Calculated properties

Q: What does r²SCAN give for Y₃CuSnS₇ (No. 173)?
A: The computed Eg is 1.84 eV.